{"compound": "cubic ThRuBi", "space_group": "F4̄3m", "method": "DFT-PBE", "density ρ [g/cm³]": 11.41, "formation energy ΔE_cp relative to the most competing phases [meV/atom]": 74, "cohesive energy per atom [eV/atom]": 5.58, "total density of states (TDOS) at E_F [per eV per atom]": 2.17}
{"compound": "rhombohedral TlSbS₂", "space_group": "R3̄m", "method": "optB86b-vdW", "density ρ [g/cm³]": 6.31, "experiment": "TlSbS2 (weissbergite, P-1): density 6.1 g/cm³ (X-ray)"}
{"compound": "trigonal SmThN₂Cl", "space_group": "P3m1", "method": "DFT-r2SCAN", "density ρ [g/cm³]": 7.41, "formation energy ΔE_cp relative to the most competing phases [meV/atom]": 14}
{"compound": "hexagonal HfBeZn", "space_group": "P6₃/mmc", "method": "DFT-r2SCAN", "density ρ [g/cm³]": 9.47, "formation energy ΔE_cp relative to the most competing phases [meV/atom]": 54, "cohesive energy per atom [eV/atom]": 4.10, "total density of states (TDOS) at E_F [per eV per atom]": 0.50}